{"compound": "AlGa3O6", "space_group": "Cm", "method": "PET-OMAD-S (machine-learned potential)", "energy of mixing from Ga2O3 and Al2O3 in the C2/m structure [meV/atom]": -3.768}